Computed values

Formula & Space group & Functional & Average volume per atom [Å³/atom] \\
\hline
N$_{5}$Nb$_{2}$Ru$_{2}$Zr & Imm2 & MACE-MPA-0 (machine-learned potential) & 11 \\